[r2SCAN ΔSCF on r2SCAN+rVV10 geometries] hydroxylated monoclinic HfO2(001), with 7.6 bridging OH per nm², surface Hf atom (bonded to 6 O, and to O of the adsorbate; 1.1 Å below the adsorbate-free surface's top heavy atom) beside reacted HCOOH (split into CHO2 (on Hf) and H (on O)), coverage 0.95 per nm² (remark: its lab check passed, but had no case like this; its calibration, in a metal, may not carry over; other products may be lower; less sure for a transition metal in a compound): Hf 4f7/2 BE (vs. E_vac of the adsorbate-free surface, one-point calibration to experiment) = 21.81 eV